With HSE06, we obtain for a Zr substitutional on Y (Zr_Y) in cubic yttrium(III) oxide (charge 0, spin 1/2, on the Y site with 6 O at a mean 2.28 Å, about C3 symmetry, nucleus: O with 1 Zr at 2.17 Å and 3 Y at 2.26 to 2.32 Å, 2.17 Å from the atom with the most spin, mean of 3 alike) an isotropic hyperfine parameter a for ¹⁷O of -6.54 MHz, an anisotropic ¹⁷O hyperfine coupling constant b (A∥ = a + 2b) of -3.64 MHz, a ¹⁷O quadrupole coupling constant of -0.91 MHz, an electric field gradient asymmetry parameter of 0.49, a N↑ − N↓ in the atom's Voronoi cell of 0.058 electrons and a s-orbital spin population in the atom's PAW sphere of 0.001 electrons.
With r2SCAN ΔSCF on HSE06 geometries, we obtain for an O atom (bonded to 1 Si at 1.57 Å and 1 Al at 1.90 Å with an angle of 151°; bonded to the added Si; 0.4 Å into the amorphous Al2O3 from the interface) at a Ga dangling bond (backed by two As and one O) with Si in place of the Ga (charge +2; 0.9 Å into the In0.5Ga0.5As from the interface) in a stack of Al2O3 on In0.5Ga0.5As(001) with cation termination (remark: atoms' shifts narrowly missed their lab check; one small model of the interface; the alloy is an ordered stand-in; includes a wider rearrangement of the stack; the defect has rebonded away from its first site) a defect-induced shift in the O 1s binding energy of the same atom of 1.14 eV.